* CsIr2P2 (cesium iridium phosphide) in I4/mmm: r2SCAN meta-GGA calculated E_gap 0.00 eV
* Fe2Ga3Si in Fd-3m: r2SCAN meta-GGA formation energy -0.01 eV/atom
* Fe-Rh compound Fe3Rh in P4/mmm: r2SCAN meta-GGA mean atomic volume 12.6 Å3/atom
* FeCoP (iron cobalt phosphide) in Pnma: r2SCAN meta-GGA bulk modulus B 192 GPa